Computed values

- GaMnB(110) surface [Cmmm], slab thickness = 11.1 Å: HSEsol calculated bandgap 0.0 eV